DFT results

- orthorhombic ordered Mg₀.₅Zn₀.₅Te (Pmn2₁, #31), n-type carriers: r2SCAN with spin–orbit coupling (PF/τ)_max (300 K, abs(S) ≥ 100 μV/K) 1.6 ×10¹⁰ W/(m K² s), (PF/τ)_max (600 K, abs(S) ≥ 100 μV/K) 31 ×10¹⁰ W/(m K² s)
- tetragonal Ca₂Ge₇O₁₆ (P4̄b2, #117): r2SCAN (remark: signs depend on the cell's orientation) r13 (ionic) 0.19 pm/V, r51 (ionic) -0.27 pm/V
- Cu3Au-type Pt₃Ti: r2SCAN first moment of the normalized titanium partial phonon density of states 197 cm-1, first moment of the normalized platinum partial phonon density of states 120 cm-1
- monoclinic K₃MoO₇P (C2/m, #12), holes: r2SCAN with spin–orbit coupling (remark: The holes are so heavy that they may hop rather than move in bands, which the calculation assumes) Seebeck coefficient (1e+18 cm⁻³ doping, 300 K) 737 μV/K, Seebeck coefficient (1e+19 cm⁻³ doping, 300 K) 539 μV/K, Seebeck coefficient (1e+20 cm⁻³ doping, 300 K) 339 μV/K, Seebeck coefficient (1e+21 cm⁻³ doping, 300 K) 129 μV/K
- rhombohedral AsCdInS (R3m, #160), holes: r2SCAN with spin–orbit coupling (remark: The undoped crystal's own electrons and holes change the coefficient by 10 μV/K or more up to 10¹⁸ per cm³ at 600 K and up to 10¹⁹ at 900 K, and the second set's often at heavier doping and lower temperature too. Those values, of which some even have their sign reversed, hang on the gap, and on giving electrons and holes the same relaxation time. r2SCAN usually makes a gap too narrow. HSE06 gives these bands a gap of 0.80 eV) Seebeck coefficient (1e+18 cm⁻³ doping, 600 K) 482 μV/K, Seebeck coefficient (1e+19 cm⁻³ doping, 600 K) 319 μV/K, Seebeck coefficient (1e+20 cm⁻³ doping, 600 K) 167 μV/K, Seebeck coefficient (1e+21 cm⁻³ doping, 600 K) 66 μV/K
- tetragonal Cu₂La₂O₂SeTe (P4mm, #99): r2SCAN refractive index for light polarized perpendicular to the c axis 2.822, refractive index for light polarized along the c axis 2.613
- orthorhombic CsSmTe₃Zn (Cmcm, #63): r2SCAN+rVV10 (remark: 4f levels left out) hull distance 0.0 meV/atom, density ρ 5.56 g cm⁻³, formation energy with SOC -1.301 eV atom⁻¹ [experimental value: density = 5.575 g/cm³ (orthorhombic, 153 K, calculated from X-ray cell)]
- Sr2FeO3Br (P4/nmm), at 300 K: r2SCAN+U+rVV10 lattice component of thermal conductivity (κl) 4.0 W/(m K), κL (isotopically pure) 4.0 W/(m K), lattice thermal conductivity at a grain size of 100 nm 3.1 W/(m K), lattice thermal diffusivity 1.9 mm²/s, isochoric volumetric heat capacity 2.14 MJ/(m³ K), heat-capacity-weighted mean anharmonic linewidth relative to frequency (%) 2.7
- marcasite-type RuSb₂ (Pnnm, #58), n-type carriers: r2SCAN with spin–orbit coupling (remark: The undoped crystal's own electrons and holes change the coefficient by 10 μV/K or more up to 10¹⁹ per cm³ at 300 K, up to 10²⁰ at 600 K and up to 10²⁰ at 900 K, and the second set's often at heavier doping and lower temperature too. Those values, of which some even have their sign reversed, hang on the gap, and on giving electrons and holes the same relaxation time. HSE06 gives these bands a gap of 0.52 eV) Seebeck coefficient (1e+18 cm⁻³ doping, 600 K) 72 μV/K, Seebeck coefficient (1e+19 cm⁻³ doping, 600 K) -17 μV/K, Seebeck coefficient (1e+20 cm⁻³ doping, 600 K) -213 μV/K, Seebeck coefficient (1e+21 cm⁻³ doping, 600 K) -91 μV/K
- monoclinic Fe₂NiO₈P₂ (P2₁/c, #14): r2SCAN+U r.m.s. amplitude of vibration of phosphorus parallel to the a axis at 298 K 0.070 Å, b-axis RMS displacement of P at 298 K 0.064 Å, rms displacement of P along c at 298 K 0.069 Å, r.m.s. amplitude of vibration of oxygen parallel to the a axis at 298 K 0.089 Å, b-axis RMS displacement of O at 298 K 0.081 Å, rms displacement of O along c at 298 K 0.088 Å
- triclinic As₂STe₂ (P1̄, #2), at 300 K: r2SCAN+rVV10 cubic anharmonic force as a percentage of the harmonic force at classical thermal displacements 19, percent 4-phonon contribution to τ⁻¹ of heat-carrying phonons 11, percent of lattice heat conduction due to interband phonon tunneling 6
- MgFeV(P2O7)2 (P1): r2SCAN+U per-axis rms displacement of Mg atoms from equilibrium at 0 K 0.054 Å, per-axis rms displacement of Fe atoms from equilibrium at 0 K 0.040 Å, per-axis rms displacement of V atoms from equilibrium at 0 K 0.039 Å, per-axis rms displacement of P atoms from equilibrium at 0 K 0.040 Å, per-axis rms displacement of O atoms from equilibrium at 0 K 0.059 Å
- triclinic Ca₄O₂₀Si₄Sn₃Ti (P1̄, #2): r2SCAN εs 15.1
- cubic BiNa₃ (Fm3̄m, #225): HSE06 with spin–orbit coupling intrinsic charge-carrier density (ni, 300 K) 1.8e+18 per cm³, intrinsic charge-carrier density (ni, 600 K) 6.3e+18 per cm³, intrinsic charge-carrier density (ni, 900 K) 1.6e+19 per cm³
- orthorhombic NaO₄SiY (Pnma, #62): r2SCAN averaged Na self-IFC 64 N/m, averaged Y self-IFC 251 N/m, averaged Si self-IFC 727 N/m, averaged O self-IFC 272 N/m
- trigonal Be₂MgP₂ (P3̄m1, #164), at 300 K: r2SCAN frequency below which phonons contribute 50% of κL 142 cm-1, frequency below which phonons contribute 90% of κL 267 cm-1
- tetragonal CaHfO₈V₂ (I4̄m2, #119): r2SCAN (remark: without LO-TO splitting) top zone-centre optical mode 925 cm-1
- triclinic C₆H₁₂MnO₁₄P₂ (P1̄, #2): r2SCAN+U+rVV10 and HSE06 clamped-ion dielectric permittivity ε(∞) 2.53, ε_ion 2.38, refr. index 1.59, optical anisotropy Δn 0.185, R (below Eg) 0.052, electronic contribution to the polarizability 26.1 Å³ per formula unit
- monoclinic AsGa₃Se₃ (Cm, #8), holes: HSE06 with spin–orbit coupling Seebeck coefficient (1e+18 cm⁻³ doping, 600 K) 649 μV/K, Seebeck coefficient (1e+19 cm⁻³ doping, 600 K) 450 μV/K, Seebeck coefficient (1e+20 cm⁻³ doping, 600 K) 252 μV/K, Seebeck coefficient (1e+21 cm⁻³ doping, 600 K) 63 μV/K
- tetragonal AlPS₄ (P4̄2c, #112), Al 2p3/2 photoelectron line: HSE06 binding energy relative to the valence band maximum 72.83 eV
- tetragonal Br₄STl₆ (P4/mnc, #128): r2SCAN+rVV10 and r2SCAN position of the strongest infrared absorption band 70 cm-1, infrared intensity IIR of the strongest IR-active phonon 647 km/mol, total IR intensity 2221 km/mol, frequency of the highest polar LO mode 222 cm-1
- euclase (AlBeHO₅Si): r2SCAN calculated bandgap energy 6.35 eV
- hexagonal CuGd₃S₇Sn (P6₃, #173): r2SCAN ω_max 390 cm-1, highest Γ-point LO phonon wavenumber 390 cm-1, phonon band centre 189 cm-1, TD derived from the average phonon frequency 362 K, largest phonon band gap 22 cm-1, zero-point energy correction 35.1 meV/atom
- orthorhombic AcAl₃O₇Sr (Cmm2, #35), at 300 K: r2SCAN median mean free path (MFP) of heat-conducting phonons 53 nm, v_median of heat-carrying phonons 2.9 km s⁻¹, median relaxation time τ of the heat carriers 19 ps